Simulation summary

compound, space group, case, functional, lattice strain Δd/d0 of the (0001) planes [%]
ZrMoP, P-62m, -1.6% biaxial strain in the (0001) plane, PBEsol, 1.331